Computed values

Q: What does LDA give for Ga,Ta-codoped polar orthorhombic ZrO<sub>2</sub> (Pca2₁) with 6.25% Ga and 6.25% Ta on the cation sites (zero stress, single Zr<sub>28</sub>Ga<sub>2</sub>Ta<sub>2</sub>O<sub>64</sub> SQS, lowest-energy unconstrained switching path found, 32 f.u. reversed) (remark: not checked against measurements)?
A: The energy barrier to polarisation reversal, ΔE<sub>b</sub> is 18.9 meV per formula unit.

Q: What does r²SCAN+rVV10 give for C-alloyed polar Pca2₁ Hf<sub>0.5</sub>Zr<sub>0.5</sub>O<sub>2</sub> with C on 6.25% of cation sites (zero pressure, single Hf<sub>15</sub>Zr<sub>15</sub>C<sub>2</sub>O<sub>64</sub> SQS realization, uniform (no nucleation or domain walls) switching via Pbcm with through-plane O displacement past the cations) (remark: not checked against measurements)?
A: The energy barrier to polarisation reversal, ΔE<sub>b</sub> is 208.0 meV per formula unit, the energy offset of the reversed-polarization state from the starting state, without dopant migration is -1.3 meV per formula unit and the P<sub>sp</sub> (half the switching charge along c) is 71.7 μC cm⁻².

Task: estimate the r²SCAN+rVV10 result for HfO<sub>2</sub>:Zr in the polar orthorhombic phase at 75% cation substitution, the dopants filling adjacent (010) cation planes in turn (stress: 0, cell: Zr<sub>24</sub>Hf<sub>8</sub>O<sub>64</sub>, polarization switching: homogeneous, path: via tetragonal) (remark: not checked against measurements).
Answer: energy barrier to polarisation reversal, ΔE<sub>b</sub> 52.0 meV per formula unit, energy offset of the reversed-polarization state from the starting state, without dopant migration -0.1 meV per formula unit and P<sub>sp</sub> (half the switching charge along c) 53.8 μC cm⁻²

Task: estimate the PBEsol result for polar orthorhombic (Pca21) Hf<sub>0.5</sub>Zr<sub>0.5</sub>O<sub>2</sub> with Nb on 12.5% of the cation sites and N on 6.25% of the anion sites (0 GPa, one Hf<sub>14</sub>Zr<sub>14</sub>Nb<sub>4</sub>O<sub>60</sub>N<sub>4</sub> quasirandom supercell, spatially uniform +P to −P switching, tetragonal pathway) (remark: not checked against measurements; the tetragonal structure is distorted).
Answer: energy barrier to polarisation reversal, ΔE<sub>b</sub> 58.0 meV per formula unit, energy offset of the reversed-polarization state from the starting state, without dopant migration -2.2 meV per formula unit and P<sub>sp</sub> (half the switching charge along c) 55.3 μC cm⁻²

Task: estimate the LDA result for Sm-doped polar orthorhombic HfO<sub>2</sub> (Pca2₁) with Sm on 12.5% of cation sites and charge-compensating vacancies on 3.12% of O sites (zero pressure, single Hf<sub>28</sub>Sm<sub>4</sub>O<sub>62</sub> SQS realization, uniform (no nucleation or domain walls) switching via Pbcm with through-plane O displacement past the cations) (remark: not checked against measurements).
Answer: energy barrier to polarisation reversal, ΔE<sub>b</sub> 173.2 meV per formula unit, energy offset of the reversed-polarization state from the starting state, without dopant migration 26.3 meV per formula unit and P<sub>sp</sub> (half the switching charge along c) 69.9 μC cm⁻²

Task: estimate the r²SCAN+rVV10 result for Y,Ta-codoped polar orthorhombic Hf<sub>0.5</sub>Zr<sub>0.5</sub>O<sub>2</sub> (Pca2₁) with 3.12% Y and 3.12% Ta on the cation sites (zero stress, single Hf<sub>15</sub>Zr<sub>15</sub>YTaO<sub>64</sub> SQS, lowest-energy unconstrained switching path found, 32 f.u. reversed) (remark: not checked against measurements).
Answer: energy barrier to polarisation reversal, ΔE<sub>b</sub> 51.8 meV per formula unit

Q: What does r2SCAN give for Mg/Zr co-substituted wurtzite GaN with cation-site fractions of 8.33% Mg and 8.33% Zr (zero stress, single Ga<sub>40</sub>Mg<sub>4</sub>Zr<sub>4</sub>N<sub>48</sub> SQS, lowest-energy unconstrained switching path found, 48 f.u. reversed) (remark: not checked against measurements)?
A: The energy barrier to polarisation reversal, ΔE<sub>b</sub> is 97.0 meV per formula unit.

Q: What does r²SCAN+rVV10 give for polar orthorhombic (Pca21) HfO2 with In on 12.5% of the cation sites and compensating vacancies on 3.12% of the O sites (stress-free, one quasi-random Hf28In4O62 cell, uniform polarization reversal with oxygen crossing the cation planes, through Pbcm) (remark: not checked against measurements)?
A: The energy barrier to polarisation reversal, ΔE<sub>b</sub> is 158.1 meV per formula unit, the energy offset of the reversed-polarization state from the starting state, without dopant migration is 7.1 meV per formula unit and the P<sub>sp</sub> (half the switching charge along c) is 69.3 μC cm⁻².

Task: estimate the LDA result for boron-doped wurtzite GaN (8.33% of cation sites) (Ga<sub>44</sub>B<sub>4</sub>N<sub>48</sub> SQS (one configuration), (0001) film strained biaxially by +1%, homogeneous +P to -P or reverse switching through the layered hexagonal structure) (remark: not checked against measurements).
Answer: energy barrier to polarisation reversal, ΔE<sub>b</sub> 460.5 meV per formula unit and energy offset of the reversed-polarization state from the starting state, without dopant migration 0.0 meV per formula unit

Task: estimate the PBEsol result for Ca-doped polar orthorhombic ZrO<sub>2</sub> (Pca2₁) with Ca on 3.12% of cation sites and charge-compensating vacancies on 1.56% of O sites (ε = -2% (biaxial), (111) film, Zr<sub>31</sub>CaO<sub>63</sub> SQS supercell, uniform P reversal, oxygen moving across the cation planes via a Pbcm structure) (remark: not checked against measurements).
Answer: energy barrier to polarisation reversal, ΔE<sub>b</sub> 123.8 meV per formula unit, energy offset of the reversed-polarization state from the starting state, without dopant migration 0.4 meV per formula unit and P<sub>sp</sub> (half the switching charge along c) 63.9 μC cm⁻²

Q: What does PBEsol give for wurtzite Al<sub>0.75</sub>Sc<sub>0.25</sub>N with 8.33% of the anions replaced by P (0 GPa, one Al<sub>36</sub>Sc<sub>12</sub>P<sub>4</sub>N<sub>44</sub> quasirandom supercell, spatially uniform +P to −P switching through P6_3/mmc) (remark: not checked against measurements)?
A: The energy barrier to polarisation reversal, ΔE<sub>b</sub> is 173.6 meV per formula unit, the energy offset of the reversed-polarization state from the starting state, without dopant migration is 31.0 meV per formula unit and the P<sub>sp</sub> (half the switching charge along c) is 103.6 μC cm⁻².

Task: estimate the r2SCAN result for polar orthorhombic (Pca21) ZrO2 with Ce on 12.5% of the cation sites, with the dopants filling adjacent cation planes in turn, normal to the polar phase's c axis (stress-free, Zr28Ce4O64 cell, uniform polarization reversal with the polar and spacer layers swapping roles) (remark: not checked against measurements).
Answer: energy barrier to polarisation reversal, ΔE<sub>b</sub> 17.6 meV per formula unit, energy offset of the reversed-polarization state from the starting state, without dopant migration 0.0 meV per formula unit and P<sub>sp</sub> (half the switching charge along c) 44.7 μC cm⁻²

Task: estimate the r²SCAN+rVV10 result for Sc-doped polar orthorhombic ZrO<sub>2</sub> (Pca2₁) with Sc on 6.25% of cation sites and charge-compensating vacancies on 1.56% of O sites ((111)-oriented film at +2% biaxial strain, single Zr<sub>30</sub>Sc<sub>2</sub>O<sub>63</sub> special quasirandom structure, lowest unconstrained polarization-switching path found for 32 formula units) (remark: not checked against measurements).
Answer: energy barrier to polarisation reversal, ΔE<sub>b</sub> 13.4 meV per formula unit

Task: estimate the LDA result for Mg-doped polar orthorhombic HfO<sub>2</sub> (Pca2₁) with Mg on 3.12% of cation sites and charge-compensating vacancies on 1.56% of O sites ((001) film, +3% biaxial strain, Hf<sub>31</sub>MgO<sub>63</sub> SQS cell, homogeneous polarization switching with polar and spacer layers interchanged) (remark: not checked against measurements).
Answer: energy barrier to polarisation reversal, ΔE<sub>b</sub> 14.2 meV per formula unit, energy offset of the reversed-polarization state from the starting state, without dopant migration 10.7 meV per formula unit and P<sub>sp</sub> (half the switching charge along c) 44.1 μC cm⁻²

Q: What does PBEsol give for the polar o-phase of HfO<sub>2</sub> (Pca2₁) (coherent (nucleation-free) switching through Pbcm, oxygen shifting across the cation planes, (111) film, -2% biaxial strain) (remark: not checked against measurements)?
A: The energy barrier to polarisation reversal, ΔE<sub>b</sub> is 155.3 meV per formula unit and the P<sub>sp</sub> (half the switching charge along c) is 66.0 μC cm⁻².

Q: What does r2SCAN give for wurtzite AlN with Ca on 25% of the cation sites and Ta on 12.5% of the cation sites (stress-free, one quasi-random Al30Ca12Ta6N48 cell, uniform polarization reversal through the layered hexagonal structure) (remark: not checked against measurements)?
A: The energy barrier to polarisation reversal, ΔE<sub>b</sub> is 175.1 meV per formula unit, the energy offset of the reversed-polarization state from the starting state, without dopant migration is 19.9 meV per formula unit and the P<sub>sp</sub> (half the switching charge along c) is 115.7 μC cm⁻².

Task: estimate the LDA result for polar orthorhombic (Pca21) ZrO2 with Ta on 3.12% of the cation sites and N on 1.56% of the anion sites (stress-free, one quasi-random Zr31TaO63N cell, uniform polarization reversal with oxygen crossing the cation planes, through Pbcm) (remark: not checked against measurements).
Answer: energy barrier to polarisation reversal, ΔE<sub>b</sub> 129.9 meV per formula unit, energy offset of the reversed-polarization state from the starting state, without dopant migration 2.9 meV per formula unit and P<sub>sp</sub> (half the switching charge along c) 66.1 μC cm⁻²

Q: What does r2SCAN give for polar orthorhombic (Pca21) ZrO2 with Y on 6.25% of the cation sites, Si on 3.12% of the cation sites and compensating vacancies on 1.56% of the O sites (stress-free, one quasi-random Zr29Y2SiO63 cell, uniform polarization reversal through the tetragonal structure) (remark: not checked against measurements)?
A: The energy barrier to polarisation reversal, ΔE<sub>b</sub> is 40.2 meV per formula unit, the energy offset of the reversed-polarization state from the starting state, without dopant migration is 38.6 meV per formula unit and the P<sub>sp</sub> (half the switching charge along c) is 40.0 μC cm⁻².

Task: estimate the r²SCAN+rVV10 result for gadolinium-doped wurtzite Al<sub>0.83</sub>Sc<sub>0.17</sub>N (16.7% of cation sites) (zero stress, single Al<sub>32</sub>Sc<sub>8</sub>Gd<sub>8</sub>N<sub>48</sub> SQS, lowest-energy unconstrained switching path found, 48 f.u. reversed) (remark: not checked against measurements).
Answer: energy barrier to polarisation reversal, ΔE<sub>b</sub> 43.6 meV per formula unit

Q: What does LDA give for lutetium-doped wurtzite GaN (16.7% of cation sites) ((0001)-oriented film at -2% biaxial strain, single Ga<sub>40</sub>Lu<sub>8</sub>N<sub>48</sub> special quasirandom structure, lowest unconstrained polarization-switching path found for 48 formula units) (remark: not checked against measurements)?
A: The energy barrier to polarisation reversal, ΔE<sub>b</sub> is 107.3 meV per formula unit.

Task: estimate the HSE06 on r²SCAN+rVV10 geometries result for polar orthorhombic (Pca21) Hf0.5Zr0.5O2 with Y on 6.25% of the cation sites and compensating vacancies on 1.56% of the O sites ((001) film at -2% biaxial strain, one quasi-random Hf15Zr15Y2O63 cell, uniform polarization reversal through the tetragonal structure) (remark: not checked against measurements).
Answer: energy barrier to polarisation reversal, ΔE<sub>b</sub> 41.6 meV per formula unit

Q: What does HSE06 on r²SCAN+rVV10 geometries give for Ge-doped wurtzite AlN with Ge on 6.25% of cation sites and charge-compensating vacancies on 2.08% of cation sites (zero stress, single Al<sub>44</sub>Ge<sub>3</sub>N<sub>48</sub> SQS, lowest-energy unconstrained switching path found, 48 f.u. reversed) (remark: not checked against measurements)?
A: The energy barrier to polarisation reversal, ΔE<sub>b</sub> is 77.8 meV per formula unit.

Q: What does r2SCAN give for polar orthorhombic (Pca21) Hf0.5Zr0.5O2 with In on 18.8% of the cation sites and compensating vacancies on 4.69% of the O sites (stress-free, one quasi-random Hf13Zr13In6O61 cell, uniform polarization reversal with the polar and spacer layers swapping roles) (remark: not checked against measurements; the polar phase is strongly distorted; a more distorted form of the stress-free polar phase is lower)?
A: The energy barrier to polarisation reversal, ΔE<sub>b</sub> is 35.6 meV per formula unit, the energy offset of the reversed-polarization state from the starting state, without dopant migration is 35.2 meV per formula unit and the P<sub>sp</sub> (half the switching charge along c) is 37.1 μC cm⁻².

Task: estimate the HSE06 on r²SCAN+rVV10 geometries result for Co-doped polar orthorhombic ZrO<sub>2</sub> (Pca2₁) with Co on 6.25% of cation sites and charge-compensating vacancies on 3.12% of O sites (0 GPa, one Zr<sub>30</sub>Co<sub>2</sub>O<sub>62</sub> quasirandom supercell, spatially uniform +P to −P switching, tetragonal pathway) (remark: not checked against measurements; probably an upper bound).
Answer: energy barrier to polarisation reversal, ΔE<sub>b</sub> 24.2 meV per formula unit

Q: What does PBEsol give for polar orthorhombic (Pca21) HfO2 with Mn on 9.38% of the cation sites and compensating vacancies on 4.69% of the O sites (stress-free, one quasi-random Hf29Mn3O61 cell, uniform polarization reversal with the polar and spacer layers swapping roles) (remark: not checked against measurements; the polar phase is strongly distorted)?
A: The energy barrier to polarisation reversal, ΔE<sub>b</sub> is 53.5 meV per formula unit, the energy offset of the reversed-polarization state from the starting state, without dopant migration is 49.8 meV per formula unit and the P<sub>sp</sub> (half the switching charge along c) is 38.8 μC cm⁻².

Q: What does r²SCAN+rVV10 give for the polar o-phase of ZrO<sub>2</sub> (Pca2₁) ((001) film, ε<sub>biax</sub> = -1%, homogeneous ferroelectric switching, layer-swapping path (polar to spacer, spacer to polar)) (remark: not checked against measurements)?
A: The energy barrier to polarisation reversal, ΔE<sub>b</sub> is 45.2 meV per formula unit and the P<sub>sp</sub> (half the switching charge along c) is 57.2 μC cm⁻².

Q: What does r2SCAN give for magnesium-doped wurtzite ZnO (75% of cation sites) (0 GPa, one Mg<sub>36</sub>Zn<sub>12</sub>O<sub>48</sub> quasirandom supercell, spatially uniform +P to −P switching through P6_3/mmc) (remark: not checked against measurements)?
A: The energy barrier to polarisation reversal, ΔE<sub>b</sub> is 15.7 meV per formula unit and the energy offset of the reversed-polarization state from the starting state, without dopant migration is -0.1 meV per formula unit.

Q: What does LDA give for lutetium-doped wurtzite AlN (8.33% of cation sites) (Al<sub>44</sub>Lu<sub>4</sub>N<sub>48</sub> SQS (one configuration), (0001) film strained biaxially by 0%, homogeneous +P to -P or reverse switching through the layered hexagonal structure) (remark: not checked against measurements)?
A: The energy barrier to polarisation reversal, ΔE<sub>b</sub> is 368.9 meV per formula unit, the energy offset of the reversed-polarization state from the starting state, without dopant migration is 0.2 meV per formula unit and the P<sub>sp</sub> (half the switching charge along c) is 129.1 μC cm⁻².

Task: estimate the r²SCAN+rVV10 result for wurtzite AlN with Gd on 16.7% of the cation sites ((0001) film at -2% biaxial strain, one quasi-random Al40Gd8N48 cell, uniform polarization reversal through the layered hexagonal structure) (remark: not checked against measurements).
Answer: energy barrier to polarisation reversal, ΔE<sub>b</sub> 552.9 meV per formula unit and energy offset of the reversed-polarization state from the starting state, without dopant migration 9.2 meV per formula unit

Q: What does PBEsol give for Zn/V co-substituted wurtzite AlN with cation-site fractions of 33.3% Zn and 16.7% V (0 GPa, one Al<sub>24</sub>Zn<sub>16</sub>V<sub>8</sub>N<sub>48</sub> quasirandom supercell, spatially uniform +P to −P switching through P6_3/mmc) (remark: not checked against measurements)?
A: The energy barrier to polarisation reversal, ΔE<sub>b</sub> is 151.6 meV per formula unit, the energy offset of the reversed-polarization state from the starting state, without dopant migration is 2.5 meV per formula unit and the P<sub>sp</sub> (half the switching charge along c) is 133.1 μC cm⁻².

Task: estimate the LDA result for Mg/Zr co-substituted wurtzite GaN with cation-site fractions of 25% Mg and 25% Zr (zero stress, single Ga<sub>24</sub>Mg<sub>12</sub>Zr<sub>12</sub>N<sub>48</sub> SQS, lowest-energy unconstrained switching path found, 48 f.u. reversed) (remark: not checked against measurements).
Answer: energy barrier to polarisation reversal, ΔE<sub>b</sub> 66.3 meV per formula unit

Q: What does LDA give for Be/Hf co-substituted wurtzite AlN with cation-site fractions of 4.17% Be and 4.17% Hf (0 GPa, one Al<sub>44</sub>Be<sub>2</sub>Hf<sub>2</sub>N<sub>48</sub> quasirandom supercell, spatially uniform +P to −P switching through P6_3/mmc) (remark: not checked against measurements)?
A: The energy barrier to polarisation reversal, ΔE<sub>b</sub> is 168.1 meV per formula unit, the energy offset of the reversed-polarization state from the starting state, without dopant migration is -0.5 meV per formula unit and the P<sub>sp</sub> (half the switching charge along c) is 133.4 μC cm⁻².